* entrance-channel complex of the gas-phase Mo(CH3)Cl4 + Al(CH3)3 → Mo(CH3)2Cl3 + Al(CH3)2Cl exchange reaction, doublet state: ωB97X-D3(BJ) Al-Cl distance (bond that the reaction forms) 2.56 Å, Al-Cl Mayer bond order (bond that the reaction forms) 0.30
* entrance-channel complex of the gas-phase Al(C2H5)2Cl + Zn(C2H5)2 → Al(C2H5)3 + Zn(C2H5)Cl exchange reaction, spin singlet: ωB97X-D3(BJ) Al-Cl distance (bond that the reaction breaks) 2.13 Å, Al-Cl Mayer bond order (bond that the reaction breaks) 1.11, Zn-C distance (bond that the reaction breaks) 2.13 Å, Zn-C Mayer bond order (bond that the reaction breaks) 0.55, Al-C distance (bond that the reaction forms) 2.15 Å, Al-C Mayer bond order (bond that the reaction forms) 0.53